Simulation summary

Q: What does optB88-vdW//r²SCAN+rVV10 give for the reaction Ru(EtCp)2 → Ru(EtCp)* + EtCp* (Ru(EtCp)2 = bis(ethylcyclopentadienyl)ruthenium) at a full inhibitor layer of aniline (bound by aniline → C6H6N* + H*; 2.7 per nm²), less one molecule per cell, on bare amorphous Al$_2$O$_3$ surface (1.11 nm² cell) (remark: not checked against measurements; an unconfirmed saddle; one patch of a glass that a learned potential made)?
A: The transition-state energy (relative to the separated reactants) is 2.37 eV and the shift of the transition-state energy by the inhibitor (inhibited less uninhibited surface, each at its best site) is 2.03 eV.

Q: What does r²SCAN+rVV10 give for the reaction Ru(acac)3 → C15H20O6Ru* + H* (by C-H scission; Ru(acac)3 = tris(acetylacetonato)ruthenium) on bare Cu(111) (1.48 nm² cell) (remark: this method missed its lab check on barriers)?
A: The transition-state energy (relative to the separated reactants) is -0.44 eV.

Task: estimate the r²SCAN+rVV10 result for the reaction O-H* + HfCp(OMe)3 → O-Hf(C5H5)(OMe)2* + MeOH (HfCp(OMe)3 = (cyclopentadienyl)trimethoxohafnium) at a full inhibitor layer of butanethiol (bound by BuSH + OH* → C4H9S* + H2O; 3.3 per nm²) on amorphous HfO$_2$ with 6.7 OH/nm² (1.19 nm² cell) (remark: not checked against measurements; a surface atom is drawn up, over an unknown barrier; an unconfirmed saddle; one patch of a glass that a learned potential made).
Answer: transition-state energy (relative to the separated reactants) 0.26 eV, activation barrier (from the adsorbed state) 1.01 eV and shift of the transition-state energy by the inhibitor (inhibited less uninhibited surface, each at its best site) 2.26 eV

Task: estimate the r²SCAN+rVV10 result for the reaction AlCl3 → AlCl* + Cl* + Cl* at a full inhibitor layer of (dimethylamino)trimethylsilane (bound by SiMe3(NMe2) → SiC5H14N* + ½ H2; 2.0 per nm²) on bare Mo(110) (1.54 nm² cell) (remark: not checked against measurements; a higher saddle may lie on the way; the inhibitors move aside, over an unknown barrier).
Answer: transition-state energy (relative to the separated reactants) -2.25 eV and activation barrier (from the adsorbed state) 0.04 eV

Q: What does r²SCAN+rVV10 give for the reaction W(CO)6 → W(CO)5* + CO* at a full inhibitor layer of aniline (bound by aniline → C6H6N* + ½ H2; 2.7 per nm²), less one molecule per cell, on bare (110) face of tungsten (1.48 nm² cell) (remark: not checked against measurements; from a constrained structure, not a true saddle; the top may be a constrained point on the way into the layer)?
A: The transition-state energy (relative to the separated reactants) is -0.51 eV and the shift of the transition-state energy by the inhibitor (inhibited less uninhibited surface, each at its best site) is 4.92 eV.

Q: What does r²SCAN+rVV10 give for the reaction Ru(cymene)(chd) → C16H21Ru* + H* (by C-H scission; Ru(cymene)(chd) = (1,3-cyclohexadiene)(p-cymene)ruthenium) on bare (111) face of platinum (1.07 nm² cell) (remark: this method missed its lab check on barriers; a higher saddle may lie on the way; crowded by its periodic images; its electronic state is in doubt)?
A: The transition-state energy (relative to the separated reactants) is -2.46 eV.

Task: estimate the HSE06-D3(BJ)//r²SCAN+rVV10 result for the reaction [C2H3O2]* + CoCp(CO)2 → [C2H3O2]Co(C5H5)(CO)* + CO (CoCp(CO)2 = dicarbonyl(cyclopentadienyl)cobalt) at a full inhibitor layer of acetic acid (bound by AcOH + OH* → C2H3O2* + H2O; 0.7 per nm²) on methylated amorphous SiO$_2$ with 2.8 Si-CH$_3$/nm² and 1.4 OH/nm² (model of SiOCH) (1.45 nm² cell) (remark: not checked against measurements; its electronic state is in doubt; one patch of a glass that a learned potential made; the slab may have a lower form).
Answer: transition-state energy (relative to the separated reactants) 1.17 eV and activation barrier (from the adsorbed state) 1.94 eV

Q: What does optB88-vdW//r²SCAN+rVV10 give for the reaction Hf(NMe2)4 → C8H23HfN4* + H* (by C-H scission; Hf(NMe2)4 = tetrakis(dimethylamido)hafnium) at a full inhibitor layer of butanethiol (bound by BuSH → C4H9S* + H*; 4.4 per nm²) on adsorbate-free (010) face of NiSi (Miller indices referred to the Pnma cell with b shortest) (1.13 nm² cell) (remark: not checked against measurements; the slab has a lower form)?
A: The transition-state energy (relative to the separated reactants) is 1.61 eV and the shift of the transition-state energy by the inhibitor (inhibited less uninhibited surface, each at its best site) is 3.18 eV.